- Ga2In5Mg (space group I4/mmm): r2SCAN meta-GGA reflectivity (450 nm) 90 %, reflectivity (550 nm) 89 %, reflectivity (633 nm) 88 %, reflectivity (650 nm) 87 %